Simulation summary

- Ba2PdSn6 (space group P-3m1): PET-OMAD-S (machine-learned potential) volume 27.9 Å³ per atom
- BaSr3Cu2Si4O14 (space group Cm): r²SCAN volume 14.2 Å³ per atom
- La₄CoBi₂ (space group Cmmm): BEEF-vdW volume 31.6 Å³ per atom
- ordered Mo₀.₂₅W₀.₇₅O₂F₂ (space group Imm2): rev-vdW-DF2 volume 13.0 Å³ per atom
- Ca₃CdZn₂N₂As₂ (space group Pm): r²SCAN volume 18.9 Å³ per atom
- ordered AlP₀.₅As₀.₅ (space group R-3m): GGA-PBEsol volume 17.0 Å³ per atom
- ScNbO4 (space group Cmmm): AM05 volume 11.8 Å³ per atom
- BiSb₂GaTe₆ (space group Cm): r2SCAN+D3(BJ) volume 33.0 Å³ per atom
- B2 PtAl (space group Pm-3m): MACE-MPA-0 (machine-learned potential) volume 14.6 Å³ per atom
- SrAg₂GeS₄ (space group I222): PET-MAD-S 1.6 (machine-learned potential) volume 22.6 Å³ per atom
- Mo₂W₂Pd₇Pt (space group Pmm2): r²SCAN volume 14.9 Å³ per atom
- KNaTlPO4 (space group I-4): GGA-PBEsol volume 15.8 Å³ per atom
- La4Zn4AlIn3 (space group Pm): MACE-MPA-0 (machine-learned potential) volume 25.1 Å³ per atom
- HfAuIn (space group Cmcm): GGA-PBEsol volume 21.0 Å³ per atom
- NiPdF₁₀ (space group P-1): rev-vdW-DF2 volume 12.2 Å³ per atom
- Mo₂Co₃Si₄ (space group Imm2): GGA-PBEsol volume 13.5 Å³ per atom
- Ca₅Au₄In (space group P4/mmm): r²SCAN volume 24.4 Å³ per atom
- VH₄O₂Cl₂ (space group C2/m): MS-B86bl (remark: not the ground state; doubtful: it relaxed to a cell whose proportions differ from the given one's by over 8%) volume 14.4 Å³ per atom
- Rb₂KAg₃C₆ (space group C2/m): MACE-MPA-0 (machine-learned potential) volume 26.4 Å³ per atom
- ScHf2N3 (space group P-3m1): r²SCAN volume 11.5 Å³ per atom
- VMoF₆ (space group R-3): PET-OMat-S (machine-learned potential) volume 14.7 Å³ per atom
- Ta₈Ag (space group C2/m): PET-OMat-S (machine-learned potential) volume 18.2 Å³ per atom
- Pt3Te2Se (space group R32): GGA-PBEsol volume 20.4 Å³ per atom
- ZrIrP (space group Pnma): GGA-PBEsol volume 15.1 Å³ per atom
- TaV2Ir3Rh3Co3 (space group P-1): HSE volume 12.9 Å³ per atom
- ordered BaNiSi₁.₅Ge₀.₅ (space group Pm): GGA-PBEsol volume 19.9 Å³ per atom
- half-Heusler HoPdBi: GGA-PBEsol volume 24.5 Å³ per atom
- ScAg₃As₂O₈ (space group C2/m): vdW-DF-cx volume 13.3 Å³ per atom
- Mg4Rh5Zn (space group P4/mmm): r²SCAN volume 14.5 Å³ per atom
- Mg₆S₅Se (space group C222): GGA-PBEsol volume 23.1 Å³ per atom
- Zr3TaSe8 (space group C2/m): r2SCAN+D3(BJ)-ATM volume 24.7 Å³ per atom
- Ti₃Pd₄In₂ (space group P-3m1): SevenNet-l3i5 (machine-learned potential) volume 16.8 Å³ per atom